crystal & symmetry & system & method & result \\
\hline
ordered Sr$_{4}$As$_{0.5}$P$_{2.5}$ & No. 82 & - & HSE03 & average DOS within approximately ±0.4 eV of the Fermi level 0.782 states/eV per atom \\
PdGeSe4 & P-1 & Sb substituting for Ge, 1 in 6 & HISS & average DOS within approximately ±0.4 eV of the Fermi level 0.186 states/eV per atom \\
C4 Hf1 Ta4 V1 & No. 166 & - & DFT-r2SCAN & average DOS within approximately ±0.4 eV of the Fermi level 0.318 states/eV per atom \\
Cu11 Sb3 & No. 6 & neutral antimony-on-copper antisite defect (site 1 of 11), calculated in a cell of 28 atoms & DFT-r2SCAN & average DOS within approximately ±0.4 eV of the Fermi level 0.225 states/eV per atom \\
Mo5RuIrAl & Pmm2 & neutral Mo vacancy (site 1 of 3), 32-atom cell & r²SCAN-L & average DOS within approximately ±0.4 eV of the Fermi level 0.779 states/eV per atom \\
Y2Cu3Zn4Al & P-4m2 & Si substituting for Al, 1 in 4 & DFT-PBEsol & average DOS within approximately ±0.4 eV of the Fermi level 0.521 states/eV per atom \\
Ni4 Pd1 Sc1 & No. 216 & - & DFT-PBEsol & average DOS within approximately ±0.4 eV of the Fermi level 1.285 states/eV per atom \\
Cu1 O1 & No. 131 & - & v2-sregTM & average DOS within approximately ±0.4 eV of the Fermi level 0.572 states/eV per atom \\
fct CoPt & - & tantalum substitutional on cobalt, 1 out of 16 & HSE12s & average DOS within approximately ±0.4 eV of the Fermi level 0.280 states/eV per atom; spin polarization around the Fermi energy -22.21 %; M$_{tot}$ per cell 38.58 Bohr magnetons; maximum site-projected spin moment 2.613 Bohr magnetons \\
Ir8 Nb1 & No. 139 & neutral niobium-on-iridium antisite defect (next to 11 Ir and 1 Nb), calculated in a cell of 27 atoms & HSEsol & average DOS within approximately ±0.4 eV of the Fermi level 0.694 states/eV per atom \\
C1 Si1 Ta1 V1 & No. 164 & neutral tantalum self-interstitial, calculated in a cell of 32 atoms & DFT-PBEsol & average DOS within approximately ±0.4 eV of the Fermi level 0.482 states/eV per atom \\
Au3 La2 Rh1 Zn4 & No. 115 & neutral lanthanum-on-zinc antisite defect (site 2 of 3), calculated in a cell of 30 atoms & HISS & average DOS within approximately ±0.4 eV of the Fermi level 0.463 states/eV per atom \\